Calculated properties

Within DFT (PBEsol), a freestanding sheet of MnNiS₄ is found to have a vacuum work function of 5.76 eV.
A freestanding sheet of monoclinic HfTaS₂Se₂ (#8) (1 layer thick) was studied in HSEsol (remark: doubtful), where its vacuum work function equals 4.99 eV.
a tetragonal FeAlGe(001) slab (#129) (5.5 Å thin film) was studied in r2SCAN+rVV10, where its vacuum work function equals 4.10 eV.
LaScPt2Ge2 (P-3m1) was studied in DFT (PBEsol), where its compression modulus equals 124 GPa.
Within vdW-DF2, a rhombohedral Ti₃NiS₆(11-20) slab (#148) (11.5 Å thin film) (remark: doubtful: it includes the strain energy of another functional's geometry) is found to have a surface energy γ of 0.47 J/m2.
Within MACE-MPA-0 (machine-learned potential), monoclinic CoCu₂Al₄ (#12) is found to have a compression modulus of 116 GPa.
a tetragonal MnFe₄Al₃(110) slab (#123) (6.0 Å thin film) was studied in DFT (r2SCAN), where its magnetic moment per atom equals 1.67 μB per atom.
In replacing Si in monoclinic SiS₂ (#14) (substitution level 1/12) was studied in r2SCAN0, where its calculated largest eigenvalue gap in the neighborhood of the Fermi level equals 3.619 eV, its calculated highest occupied to lowest unoccupied eigenvalue gap equals 0.997 eV, its net spin magnetization integrated over the cell equals 1 Bohr magnetons and its maximum spin magnetic moment on a single atom equals 0.427 Bohr magnetons.
Within BEEF-vdW, tetragonal Cr₂CoB₂ (#127) (remark: doubtful: it includes the strain energy of another functional's geometry) is found to have a formation energy of -0.37 eV per atom.
a monoclinic CaAg₂ZnF₈(010) slab (#12) (3.4 Å thin film) was studied in hybrid DFT (HSE06) (remark: doubtful: it includes the strain energy of another functional's geometry), where its surface energy γ equals 0.30 J/m2.
Au replacing Ag in monoclinic Ag₄Al (#12) (substitution level 1/24) was studied in DFT (r2SCAN), where its density of electronic states g(E) within roughly 0.4 eV on either side of the Fermi level equals 0.269 states/eV per atom.
Within DFT (PBEsol), Sn replacing Si in orthorhombic MgPtSi (#62) (substitution level 1/16) is found to have a substitutional energy of 0.67 eV.
Within r2SCAN+rVV10, tetragonal CaRhPtGa₂ (#129) (remark: doubtful: it includes the strain energy of another functional's geometry) is found to have a formation energy of -0.88 eV per atom.
Measurements on Ni3Fe (Pm-3m) find an ordered moment of 2.97 μB (Cu3Au type, for Fe, ordered, neutron diffraction). L12 Ni3Fe (Pm-3m) was studied in rMS-RPBEl, where its density of electronic states g(E) within roughly 0.4 eV on either side of the Fermi level equals 0.702 states/eV per atom, its spin polarisation near the Fermi level equals -59.16 % and its maximum spin magnetic moment on a single atom equals 3.065 Bohr magnetons.
Within DFT (PBEsol), the (001) surface of RhAu8 (I4/mmm) (8.1 Å film) is found to have a vacuum work function of 5.35 eV.
Mn replacing Cu (next to 6 Cu and 6 Ir) in monoclinic Ir₃PtCu₄ (#12) (substitution level 1/16) was studied in DFT (PBEsol), where its substitutional energy equals -0.79 eV.
a tetragonal Ti₄Fe(110) slab (#87) (15.0 Å thin film) was studied in DFT (LDA) (remark: doubtful: it includes the strain energy of another functional's geometry), where its surface energy γ equals 2.02 J/m2.
Within DFT (PBEsol), monoclinic Mg₃La₂Pd₂ (#12) is found to have a minimum optical phonon frequency ω_min at the Γ point (imaginary modes negative) of 62.61 cm^-1.
Within MS1, Ga2Al2AsSb3 (Cm) is found to have a density of electronic states g(E) within roughly 0.4 eV on either side of the Fermi level of 0.044 states/eV per atom.
Experiment gives MgSnO3 (phase not stated) an optical gap of 3.38 eV (film, direct allowed, spray-deposited from 1:1 Mg:Sn solution, annealed at 500 C, Tauc plot). The (11-20) surface of MgSnO3 (R3c) (7.9 Å film) was studied in hybrid DFT (HSE06), where its calculated energy gap equals 2.78 eV.
A neutral missing Cs atom (18-fold site) in rhombohedral ordered Cs₁.₅Li₁.₅As (#166) (32-atom supercell, referenced to the pure elements) was studied in vdW-DF-cx (remark: doubtful: it includes the strain energy of another functional's geometry), where its ΔEf equals 2.16 eV.
A freestanding sheet of CaOCl was studied in DFT (LDA), where its EA equals 4.83 eV.
A neutral Li vacancy (next to 4 Li and 4 Pd) in Li2PdSb (F-43m) (32-atom cell) was studied in DFT (r2SCAN), where its density of electronic states g(E) within roughly 0.4 eV on either side of the Fermi level equals 0.330 states/eV per atom.
tetragonal TiWN (#109) was studied in DFT (PBEsol), where its mean atomic volume equals 11.7 A^3/atom.